* GeO4Ti (space group Pmn2_1, no. 31): rigid-ion Morse (force field) cell volume per atom 9.9 Å^3/atom
* tetragonal PbTiO3 (space group P4mm), -1.5% uniaxial strain along [001]: PBEsol (remark: doubtful) electron effective mass 0.81 m₀
* LaO8Ta2Y (space group P2, no. 3), -0.8% axial strain in the [001] direction: PBEsol largest Y–ligand distance in the first coordination shell 2.573 Å, mean lateral strain ε_lat 0.279 %
* Ge2SnSiO8 (space group Pm), -0.5% biaxial strain in the (001) plane: PBEsol electron effective mass 0.26 m₀